Simulation summary

| compound | symmetry | system | functional | remark | result |
|---|---|---|---|---|---|
| tetragonal BiO2Y2 | I4/mmm | Re atom occupying an Y lattice site (Re_{Y}), 1/10 substitution | r²SCAN | - | lattice constant a 3.852 Å; lattice constant c 13.02 Å; mean distance from the doped site to its 4 nearest neighbours 2.093 Å; change in volume per atom -4.280 % |
| WMo | - | (111) film, about 7 Å thick, with Nb for the outermost W | GGA-PBEsol | - | density of states within about 0.2 eV of the Fermi level 0.800 states/eV per atom |
| triclinic AgAlBr3Cl | P1 | - | HSE | doubtful: the cell may not be fully relaxed | volume 34.8 Å³ per atom |
| tetragonal Mo2Ta3W(101) | P4/mmm | slab thickness = 9.1 Å | r²SCAN | - | density of states within about 0.2 eV of the Fermi level 0.800 states/eV per atom |
| GeSi2 | Pmna | Co substituting for Si (next to 4 Si), 1 in 16 | SOGGA | - | substitution energy 1.41 eV |
| tetragonal AuRh2Ti3 | P4/mmm | Zr atom occupying a Ti lattice site (Zr_{Ti}) (next to 8 Rh and 4 Ti), 1/12 substitution | r²SCAN | - | lattice constant a 2.958 Å; lattice constant c 10.80 Å; mean distance from the doped site to its 12 nearest neighbours 2.807 Å; change in volume per atom 1.422 % |
| orthorhombic HgINO3 | Pnma | neutral Cu interstitial (Cu_{i}), supercell of 48 atoms | RS-DDH | - | calculated gap between filled and empty levels 1.950 eV; net spin moment of the cell 1 μB; largest spin moment on one atom 0.299 μB |
| monoclinic CaLa2Ru(100) | C2/m | slab thickness = 12.6 Å | rev-vdW-DF2 | - | work function 2.74 eV |
| Cs6Fe2O5 | Cm | - | PBEsol+U | - | largest spin moment on one atom 3.593 μB |
| GeBi2S2Te2 | R3m | Cd substituting for Bi (site 1 of 2), 1 in 8 | r²SCAN+rVV10 | - | lattice constant a 4.124 Å; lattice constant c 39.81 Å; mean distance from the doped site to its 6 nearest neighbours 2.896 Å; change in volume per atom -1.144 % |
| Mn6N | C2/m | neutral H interstitial, 28-atom cell | PBEsol+DMFT | - | largest lasting moment of a d shell in the paramagnet 0.591 μB; largest instantaneous moment of a d shell 2.153 μB |
| hexagonal GaO3Y | P63cm | - | evGW@r²SCAN | - | calculated widest gap near the Fermi level 5.478 eV; calculated gap between filled and empty levels 5.478 eV |